Computed values

Compound & Space group & System & Theory & Remark & Result \\
\hline
NiFe2O4 & I-42d & (001) surface & r²SCAN & may be polar & surface formation energy 1.6 J/m² \\
Nb36O37 & Cmmm, no. 65 & - & r²SCAN & - & modulus of elasticity in shear 139 GPa; Young's modulus 354 GPa \\
Ge2Nb5S10 & Cmcm, no. 63 & - & r2SCAN+rVV10 & - & calculated VBM–CBM gap 0.0 eV \\
CsCo2Al9 & P6/mmm, no. 191 & interstitial H atom & r²SCAN & - & binding energy Eb of one inserted H atom 0.37 eV; V(host + one H atom) − V(host) 3.2 Å3; change in total magnetic moment of the cell on adding one H atom 0.00 Bohr magnetons \\
CsTl3F4 & Pm, no. 6 & - & r2SCAN+rVV10 & - & magnetic moment per atom 0.0 Bohr magnetons per atom \\
MgHgO2 & P63/mmc & - & r²SCAN & - & calculated VBM–CBM gap 2.4 eV \\
NbFeAl & Imma & - & r²SCAN & - & largest atomic magnetic moment 2.36 Bohr magnetons; Js 0.00 T; magnitude of the spin polarization at the Fermi level 0.00 %; magnetic energy difference ΔE = E_other − EFM (lowest-energy other order) -8 meV per magnetic atom \\
Li2BaGeS4 & I-42m, no. 121 & - & PBE0 & - & volume 22 Å³/atom \\